| compound | case | functional | remark | indium-115 quadrupolar coupling C_Q [MHz] | asymmetry ηQ of the quadrupole coupling tensor |
|---|---|---|---|---|---|
| amorphous InGaZnO4 with a low mass density of 5.53 g cm⁻³ | In atom (bonded to 5 O at 2.10 to 2.24 Å), undefected host, quenched structure no. 5 | r²SCAN | such values missed their lab check, which had only other elements; a learned potential made the glass | -143 | 0.23 |